Calculated properties

At the rev-vdW-DF2 level, Si<sub>2</sub> adsorbed on the Si-terminated CoSi<sub>2</sub>(111) surface shows a shortest Si(adsorbate)–Si(surface) bond length of 2.30 Å, a shortest Si-Co distance (adsorbate Si, surface Co) of 2.43 Å and a length of the Si–Si bond in the adsorbed state of 2.45 Å. According to r2SCAN+rVV10, rutile-structured TiO<sub>2</sub> with Ti-site co-substitution of 1 Y and 1 Ta per 16-f.u. supercell (lowest arrangement found, stress-free, space group Cm, the ideal rutile cell's axes a ≤ b) (remark: not checked against measurements; the rutile cell can't hold a distortion that may lower it; functionals disagree on how polar it is; the cell is polar, so this may be a frozen ferroelectric's response; undoped rutile TiO2 comes out much too soft; includes local shifts around the defects) has an ionic contribution to the polarization based on formal charges of 8.2 μC/cm². At the r2SCAN + T-matrix and Boltzmann transport level, lanthanum at the silicon position (La<sub>Si</sub>) in beta-SiC (neutral, 1 unpaired electron) (remark: this method missed its lab check; leaves out scattering by the defect's spin or reorientation; may not be converged in the phonon mesh; rough, as it's largely extrapolated to long waves) shows a k<sub>L</sub> (300 K, defect conc. 1e21 cm⁻³) of 40.4 W/(m·K). At the transition-state theory on r2SCAN+rVV10 level, the reaction N-AlCl2* + N2H4 → N-AlCl(NHNH2)* + HCl (co-reactant's ligand exchange; following N-H* + AlCl3 → N-AlCl2* + HCl; the grafted Al is bonded to one N and two NH2 of the surface) on AlN(10-10), with one NH2 on each top Al and one H on each top N (0.93 nm² cell) (remark: this method missed its lab check on barriers; a higher saddle may lie on the way; the products lie above the transition state) shows a log10 of the reaction rate per free site in s⁻¹ from the gas at 1 Torr and 100 °C of -3.2, a log10 of the reaction rate per free site in s⁻¹ from the gas at 1 Torr and 200 °C of -2.4, a log10 of the reaction rate per free site in s⁻¹ from the gas at 1 Torr and 300 °C of -1.9, a log10 of the reaction rate per free site in s⁻¹ from the gas at 1 Torr and 400 °C of -1.5, a log₁₀ of the first-order rate constant for reaction from the adsorbed state, in s⁻¹, at 100 °C of -0.4 and a log₁₀ of the first-order rate constant for reaction from the adsorbed state, in s⁻¹, at 200 °C of 2.2. According to optB88-vdW//rev-vdW-DF2, the reaction 1/4 TiSi2(s) + Ti(CH3)Cl3(g) → 1/2 SiC(s) + 1/2 TiC(s) + 3/4 TiCl4(g) + 3/2 H2(g) (remark: this method missed its lab check, putting depositions too far uphill) has a reaction energy without zero-point or thermal corrections of -0.52 eV, a Gibbs free energy change at 200 °C for gaseous reactants and products each at 1 bar of -1.25 eV, a Gibbs free energy change at 300 °C for gaseous reactants and products each at 1 bar of -1.35 eV and a Gibbs free energy change at 400 °C for gaseous reactants and products each at 1 bar of -1.45 eV. According to HSE06 on r2SCAN+rVV10 geometries, polar orthorhombic (Pca21) HfO2 with Ba on 3.12% of the cation sites and compensating vacancies on 1.56% of the O sites (clamped to the polar phase's (111) plane at -1% biaxial strain, in its own lowest orientation, one quasi-random Hf31BaO63 cell) (remark: not checked against measurements) has a highest occupied state relative to that of the polar Pca2_1 film (anion alignment) of 0.00 eV and a CBM relative to the polar Pca21 film's CBM, anion-aligned of 0.00 eV. At the scalar-relativistic r2SCAN level, a neutral Ga atom interacting with a neutral Ag atom in vacuum (lowest electronic state found, the interaction energy over the bare nuclei's repulsion) (remark: not checked against measurements) shows a screening function χ at an internuclear separation of 0.3 Å of 0.130, a screening function χ at an internuclear separation of 0.35 Å of 0.101, a screening function χ at an internuclear separation of 0.4 Å of 0.0806, a screening function χ at an internuclear separation of 0.45 Å of 0.0655, a screening function χ at an internuclear separation of 0.5 Å of 0.0520 and a screening function χ at an internuclear separation of 0.6 Å of 0.0330. According to r2SCAN+rVV10, tetragonal (P42/nmc) Hf0.75Zr0.25O2 with Sr on 6.25% of the cation sites and compensating vacancies on 3.12% of the O sites (stress-free, one quasi-random Hf23Zr7Sr2O62 cell) (remark: the tetragonal cell is distorted, and is tetragonal only on average) has a density ρ of 9.117 g cm⁻³ and an effective polar phonon frequency ω<sub>eff</sub> of 256 cm-1. According to transition-state theory on optB88-vdW//r2SCAN+rVV10, MoCl5 adsorbed on a full inhibitor layer of aniline (bound by aniline + OH* → C6H6N* + H2O; 3.9 per nm²), less one molecule per cell, on amorphous Ta<sub>2</sub>O<sub>5</sub> with 4.7×10¹⁴ OH/cm² (1.27 nm² cell, gas at 10 Pa) (remark: not checked against measurements; one patch of a glass that a learned potential made; the adsorbed precursor is ionized, so this holds only at about one per cell; the slab has a lower form; with estimated vibrations) has a common logarithm of the fraction of sites occupied by the intact molecule at equilibrium at 400 °C, disregarding reactions of -5.3. According to PBE0-D3(BJ)//ωB97X-D3(BJ), Cl⁻ formation from gaseous WCl<sub>5</sub>(OH) by electron-induced ion-pair dissociation, leaving WCl<sub>4</sub>(OH)⁺ (remark: not checked against measurements) has a thermochemical threshold at 0 K of 6.95 eV. According to optB88-vdW//rev-vdW-DF2, the dissociation of adsorbed AlH<sub>2</sub>Cl into adsorbed AlH<sub>2</sub> and Cl on the Al/Ni-terminated NiAl(110) surface (remark: the same calculation in rev-vdW-DF2 missed its lab check; no saddle was found on the path; the top lies below the separated reactants or products) has a top of the proposed energy profile, referenced to the adsorbed reactant of 0.51 eV and an energy of the highest point on the proposed path relative to the gas-phase reactant of -1.37 eV. At the PBE0-D3(BJ)//ωB97X-D3(BJ) level, the reaction MoO<sub>2</sub>F(g) + e⁻ → MoO<sub>2</sub>⁻(g) + F(g) (remark: not checked against measurements) shows a thermochemical threshold at 0 K of 3.69 eV. According to transition-state theory on ωB97M(2)//PBE0-D3(BJ), the gas-phase reaction SbH2Me → SbH + CH4 (remark: not checked against measurements; the products need a change of spin) has a log10 of the HPL rate constant k∞ in s⁻¹ at 200 °C of -7.4, a log10 of the HPL rate constant k∞ in s⁻¹ at 300 °C of -3.7 and a log10 of the HPL rate constant k∞ in s⁻¹ at 400 °C of -1.1. At the RPBE//rev-vdW-DF2 level, the reaction Al(iPr-amd)I2* → AlI2* + iPr-amd* on Al-terminated θ-CuAl2(001) (iPr-amd: N,N'-diisopropylacetamidinate) (remark: the saddle has no imaginary mode on a rigid slab; the surface itself rearranges; further bonds break past the saddle; the reactant is unbound in this method, so this means little) shows an activation energy (E<sub>a</sub>) relative to the adsorbed reactant state of 1.09 eV. According to rev-vdW-DF2, CHCHCHCC adsorbed on the Si-terminated NbSi<sub>2</sub>(10-12) surface has a shortest C-Si distance (adsorbate C, surface Si) of 1.85 Å, a shortest C-Nb distance (adsorbate C, surface Nb) of 2.31 Å, a length of the longest C-C bond within the adsorbed species of 1.47 Å and a d(C–H) in the adsorbate of 1.10 Å. According to detailed balance with unit sticking on rev-vdW-DF2, AlF<sub>2</sub>I adsorbed on the Al-terminated Al<sub>3</sub>Ti(110) surface (remark: this method missed its lab check on binding energies) has a log10 k<sub>des</sub> (s⁻¹) at 200 °C of -6.0, a log10 k<sub>des</sub> (s⁻¹) at 300 °C of -2.0 and a log10 k<sub>des</sub> (s⁻¹) at 400 °C of 0.9. According to PBE0-D3(BJ)/SMD//B3LYP-D4 with 12 explicit outer waters, the aqueous equilibrium [MoO3(C2O4)(H2O)]²⁻ + C2H2O4 ⇌ [MoO2(C2O4)2]²⁻ + 2 H2O (ligand, in any protonation state: oxalate) (remark: not checked against measurements, and ωB97M-V/SMD's mean absolute error on binding constants is 1.8 log units) has a logarithm of the equilibrium constant (log_10 K) at 25 °C of 2.7. At the HSE06-D3//r2SCAN+rVV10 level, SiMe3(OMe) adsorbed on hydroxylated monoclinic HfO2(-111), with 2.3 terminal OH and 2.3 bridging OH per nm² (coverage 0.76 per nm², reacted: split into SiC3H9 (on O) and CH3O (on Hf), 1 Si-O bond opened) (remark: not checked against measurements; other products may be lower) shows an adsorption energy with surface reaction, referenced to the gas-phase molecule (exothermic negative) of -1.57 eV. According to ωB97M-V//ωB97X-D3(BJ), dissociative electron attachment to gas-phase BCl<sub>2</sub>(AsH<sub>3</sub>) yielding Cl⁻ and BCl(AsH<sub>3</sub>) (remark: not checked against measurements; a ligand is only loosely held, with no true bond) has a thermochemical threshold at 0 K of 0.15 eV. According to r2SCAN, the fcc Rh(111) / Mo-terminated A15 Mo3Al(001) junction (listed from the bottom up, matched at 15:4 surface cells, strained by up to 2.1%, each crystal's close-packed rows turned from the last one's by 14°) (remark: this method missed its lab check; an idealized interface; it has moments that may be an artifact) has a W<sub>ad</sub> of the Rh/Mo<sub>3</sub>Al interface with Rh below of 4.88 J m⁻². According to r2SCAN+rVV10, the etch step (*N)2(*NH)SiCl + HF(g) → (*N)2(*NH)SiF + HCl(g) (HF replacing Cl) on (0001)-oriented β-Si<sub>3</sub>N<sub>4</sub> covered by NH<sub>2</sub> and NH species at respective areal densities of 6.0 and 6.0 per nm² (1.50 nm² cell) has a vacuum-aligned HOMO level of the starting slab of -4.51 eV, an energy of the lowest unoccupied state of the initial slab, referenced to vacuum of -0.60 eV and a Δμ<sub>⊥</sub> per cell (initial surface → TS, outward positive) of -0.67 e Å. At the transition-state theory on optB88-vdW//r2SCAN+rVV10 level, the reaction C4H11OSi* + H2O → SiMe3(OMe) + OH* at a full inhibitor layer of methoxytrimethylsilane (bound by SiMe3(OMe) → SiC4H11O* + ½ H2; 2.5 per nm²) on clean ruthenium (0001) surface (1.57 nm² cell, gas at 10 Pa) (remark: r2SCAN+rVV10 missed its lab check on layers' densities and losses; includes a rearrangement of the surface; some of the layer's molecules broke further as it was packed) shows an activation energy of the reaction from the adsorbed state, from the local Arrhenius slope at 250 °C of 0.71 eV and a log10 k<sub>fwd</sub> (k<sub>fwd</sub> in s⁻¹, adsorbed reactant) at 250 °C of 7.8. According to LDA, wurtzite-structure GaN containing 8.33 at.% zinc and 4.17 at.% niobium relative to total cations (stress-free, one quasi-random Ga42Zn4Nb2N48 cell) (remark: not checked against measurements) has a lattice constant a of 3.169 Å and a cell parameter c of 5.155 Å. According to optB88-vdW//rev-vdW-DF2, the Al(CH<sub>3</sub>)F<sub>2</sub>* fragmentation step giving AlF<sub>2</sub>* + CH<sub>3</sub>* on a CoAl(110) slab with an Al/Co mixed termination (remark: the same calculation in rev-vdW-DF2 missed its lab check; no saddle, as the path falls straight to the products) has a top of the proposed energy profile, referenced to the adsorbed reactant of 0.29 eV and an energy of the highest point on the proposed path relative to the gas-phase reactant of -1.46 eV. According to r2SCAN, an O atom (bonded to 2 Ga and 1 Zn; 2.97 Å from the defect) at interstitial H (charge -1; as H on metal; nearest metals Zn at 1.6 Å, In at 2.2 Å, Ga at 2.2 Å, Ga at 3.3 Å and Zn at 3.6 Å) in amorphous oxide with a metal composition of In:Ga:Zn = 1:2:1 (remark: such values missed their lab check; a learned potential made the glass; usually not the lowest form at this charge; includes a lasting rearrangement of the glass) has a C_Q (e²qQ/h) of ¹⁷O of 3.30 MHz and a η (EFG) of 0.69. At the ωB97X-D3(BJ) level, gaseous MoCl2(CO)3 (name: tricarbonyldichloromolybdenum) (remark: a ground state's spin is unsure) shows a zero-point energy E<sub>ZP</sub> of 0.754 eV. At the TASK on r2SCAN+rVV10 geometries level, a ferroelectric o-phase (Pca21) Hf<sub>0.5</sub>Zr<sub>0.5</sub>O<sub>2</sub> (001) layer between two grounded W (110) contacts (8 cation planes thick, ordered alloy, bcc W strained to fit the film, abrupt single-domain model, polarization counted from cubic fluorite, with Ta in place of all the outermost cations and 1/2 O added for each outermost cation at its top interface) (remark: not checked against measurements; such voltages were far off in lab checks, mostly with the wrong sign) shows a top-minus-bottom electron barrier asymmetry at D = 0, expressed as a voltage of -0.19 V. According to harmonic transition-state theory on r2SCAN+rVV10//rev-vdW-DF2, the decomposition of surface-bound BH<sub>2</sub>Cl to surface-bound BH<sub>2</sub> and chlorine adatom on Mo(111) (remark: the same calculation in rev-vdW-DF2 missed its lab check on barriers) has a log10 of the rate constant of the forward reaction in s⁻¹ at 200 °C of 12.7, a log10 of the rate constant of the forward reaction in s⁻¹ at 300 °C of 12.7, a log10 of the rate constant of the forward reaction in s⁻¹ at 400 °C of 12.8, a log10 k<sub>b</sub> (s⁻¹ per site, unit coverages) at 300 °C of 0.6 and a base-10 logarithm of the reactive sticking coefficient at 300 °C of 0.0. At the HSE06 level, hydrogen interstitial close to the amorphous Al<sub>2</sub>O<sub>3</sub>/amorphous InGaZn<sub>4</sub>O<sub>7</sub> interface (1.7 Å into the amorphous InGaZn4O7 from interface 2, bonded to 1 O at charge +1, bonded to 2 Zn at charge -1) (remark: one site in one model; one charge is only metastable; the glass itself may hold the carrier; its depth differs with its charge; this method missed its lab check) shows a +1/-1 CTL referenced to the VBM of amorphous InGaZn<sub>4</sub>O<sub>7</sub> of 3.40 eV, an E<sub>C</sub> − E<sub>t</sub> (+1/-1, a-InGaZn<sub>4</sub>O<sub>7</sub>) of -0.93 eV, a +1/-1 CTL referenced to the VBM of amorphous Al<sub>2</sub>O<sub>3</sub> of 3.55 eV and an E<sub>C</sub> − E<sub>t</sub> (+1/-1, a-Al<sub>2</sub>O<sub>3</sub>) of 1.88 eV. At the RPBE//PBE0-D3(BJ) level, the gas-phase reaction Zn(C2H5)(acac) → ZnH(acac) + C2H4 (acac: acetylacetonate) (remark: the same calculation in ωB97M-V missed its lab check on main-group barriers) shows an activation enthalpy at 298 K (one step) of 194.4 kJ/mol. According to r2SCAN+rVV10, the reaction SiH3CH3(g) → SiH2CH3* + H* (dissociative adsorption) at neighbouring atoms of two dimers in one row (bare Si and bare Si) on clean Si(001)-2x1 (2.36 nm² cell) (remark: a state with two lone dangling bonds may have a lower, spin-polarized form) has a formed Si-Si bond length in the final state (FS) of 2.34 Å and a d(H-Si) of the new bond, product of 1.49 Å. At the ωB97X-D3(BJ) level, gaseous SnF3⁻ (singlet, anion of: tin trifluoride) shows a net Hirshfeld charge on the Sn atom of 0.21 e and a Hirshfeld charge per F atom of -0.40 e.